DFT results

Lu on AlAs(110) by r2SCAN with HSE06 band edges (remark: this method failed a lab check: a barrier's change between two contacts on one III–V crystal; this method failed a lab check: a barrier's change between two nitrides or other such compounds on Si or Ge) -> n-type SBH 0.55 eV, p-type SBH 1.44 eV
Pd2Ge on a N-terminated diamond(100) substrate by r2SCAN with HSE06 band edges (remark: this method failed its lab check) -> n-type SBH 3.27 eV, p-type SBH 2.02 eV